| Formula | Symmetry | Case | Functional | Remark | VBM depth below vacuum [eV] |
|---|---|---|---|---|---|
| TaVMo2O11 | R3m | sheet, 1 layer | vdW-DF-C09 | doubtful | 8.50 |